First-principles data

monoclinic hafnium oxide, point defect Nb_{Hf}, charge -1, spin 1, about C1 symmetry, nucleus: O with 3 Hf at 2.12 to 2.23 Å and 1 Nb at 2.22 Å, 2.22 Å from the atom with the most spin / HSE06 / principal ¹⁷O hyperfine value (smallest in size) 1.21 MHz / principal ¹⁷O hyperfine value (middle in size) -3.84 MHz / principal ¹⁷O hyperfine value (largest in size) 4.07 MHz / core-polarization part of the isotropic ¹⁷O hyperfine coupling 1.02 MHz
α-quartz SiO2 (P3221), B on Si's site next to P on Si's site, charge +1, spin 1/2, about C1 symmetry, nucleus: O with 1 B at 1.47 Å and 1 Si at 1.67 Å, with the most spin / HSE06 / principal ¹⁷O hyperfine value (smallest in size) 36.1 MHz / principal ¹⁷O hyperfine value (middle in size) 36.3 MHz / principal ¹⁷O hyperfine value (largest in size) -201 MHz / core-polarization part of the isotropic ¹⁷O hyperfine coupling 66.1 MHz
theta-alumina, V_{O}–V_{Al} pair, charge -2, spin 1/2, on the Al site with 4 O at a mean 1.77 Å and the O site with 3 Al at a mean 1.83 Å, about Cs symmetry, nucleus: O with 3 Al at 1.75 to 1.85 Å, 1.85 Å from the atom with the most spin, mean of 2 alike / HSE06 / principal ¹⁷O hyperfine value (smallest in size) -32.8 MHz / principal ¹⁷O hyperfine value (middle in size) -32.9 MHz / principal ¹⁷O hyperfine value (largest in size) -42.6 MHz / core-polarization part of the isotropic ¹⁷O hyperfine coupling 1.82 MHz